{"formula": "In6Te2SSe3", "case": "two-dimensional crystal", "xc": "PET-OMAD-S (machine-learned potential)", "remark": "doubtful: the cell and its end members may not have kept one structure", "alloy formation energy referenced to the corresponding In2TeSe and In2SSe sheets [meV atom⁻¹]": -7.073}
{"formula": "In6TeS2Se3", "case": "two-dimensional crystal", "xc": "PET-OMAD-S (machine-learned potential)", "remark": "doubtful: the cell and its end members may not have kept one structure", "alloy formation energy referenced to the corresponding In2TeSe and In2SSe sheets [meV atom⁻¹]": -7.435}